Computed values

AMSET without the carriers' screening of phonons (r2SCAN's bands fitted to HSE06's, with spin-orbit coupling) run on BeAl2S4 (space group I-4, No. 82), temperature: 600, bands: hse06, carriers: holes, doping: 19 finished: AMSET thermopower at 600 K for 10¹⁹ cm⁻³ hole doping = 560 μV/K, maximum p-type power factor at 600 K from AMSET = 12.0 μW/(cm K²), AMSET best-axis power factor S²σ at optimal hole doping at 600 K = 14.1 μW/(cm K²), best-to-worst-axis S²σ ratio at 600 K from AMSET, at the hole concentration that maximises the best-axis S²σ = 1.8, p-type zT_max at 600 K for an assumed κ_lat = 0.56
DFT-HSE06 run on ordered Cd0.8Zn0.2Te (space group R3m, No. 160) finished: calculated band gap = 1.5 eV [lab value: Cd0.8Zn0.2Te (alloy, F-43m): optical gap = 1.57 eV (300 K, transmission cut-on energy, optical transmission)]
DFT-r2SCAN run on Zr4Al2S(001) (space group C2/m, No. 12) finished: specific surface energy = 1.7 J/m2
r2SCAN's bands fitted to HSE06's (with spin-orbit coupling) run on ordered CdTe0.25Se0.75 (space group I-42m, No. 121), temperature: 300, bands: hse06, carriers: electrons, doping: 19 finished: electronic band gap used (HSE06 hybrid functional, spin-orbit effects included) = 1.30 eV
DFT-r2SCAN run on LaMgAl3 (space group I-4m2, No. 119) finished: shear modulus of elasticity = 42 GPa, Young's modulus E = 103 GPa
DFT-r2SCAN run on Pt3GaB (space group R32, No. 155) finished: formation enthalpy = -0.4 eV per atom
Boltzmann equation in the hybrid HSE06, with Cu's mass set to 16 run on SrCuF4 (space group I4/mcm), temperature: 300, mass of: Cu, mass: 16.0 (remark: without scattering by spins) finished: direction-averaged lattice thermal conductivity κ_lat at room temperature from the HSE06 phonon BTE with one element's atomic mass altered = 3.77 W m-1 K-1, lattice thermal conductivity along the most conductive direction at room temperature from the Boltzmann transport equation (HSE06, atomic mass of one element changed) = 3.85 W m-1 K-1, HSE06 Boltzmann-transport lattice thermal conductivity κl along the poorest-conducting direction at room temperature after mass substitution on one element = 3.62 W m-1 K-1, κL,max/κL,min at room temperature (HSE06 phonon BTE, mass of one element altered) = 1.06, average κL without isotope scattering at room temperature (HSE06 BTE, one element's mass modified) = 3.78 W m-1 K-1, κ_lat(300 K) along the a axis from the BTE with HSE06 force constants and mass substitution on one element = 3.85 W m-1 K-1
DFT-r2SCAN run on RbScO2 (space group R-3m), (10-11) surface finished: specific surface energy = 0.6 J/m2